DFT results

r2SCAN+U predicts that MnPa2MoO8 in I-4m2 has an average Mn Bader charge of 1.60 e, an average Pa Bader charge of 2.98 e, an average Mo Bader charge of 2.36 e and an average O Bader charge of -1.24 e.

r2SCAN + spin-orbit coupling predicts that CaZn2Si2O7·H2O in Aea2 has a magnitude of the valence-band spin splitting of 0.00 meV and a conduction-band spin splitting of 0.00 meV.

DFT (r2SCAN) gives Hf₃Zr₃TaN₈ in R3̄m, no. 166 a DOS at the Fermi level (SOC included) of 0.24 per eV per atom and an atomization energy per atom with SOC of 7.18 eV per atom.

r2SCAN+rVV10 predicts that C₇H₁₆F₃NO₃S in P1̄, no. 2 has a S NQCC (absolute value) of 4.28 MHz and a maximum sulfur nuclear quadrupole resonance (NQR) frequency of 2.24 MHz.

DFT (r2SCAN) gives CaAc₂Si₂ in P4/mbm, no. 127 a formation energy of -0.68 eV per atom.

DFT (r2SCAN) gives BaPd₂SnAs in I4/mmm, no. 139 a ρλ along the worst axis of 36.9 ×10⁻¹⁶ Ω m².

DFT (r2SCAN) predicts that tetragonal Heusler Pt₂MnGa has a reflectance at 450 nm of 47 %, a reflectance at 550 nm of 53 %, a reflectance at 633 nm of 55 % and a reflectance at 650 nm of 55 %.

DFT (r2SCAN) predicts that NbIr6Al5 in Immm has a cell volume per atom of 14.1 Å³ per atom.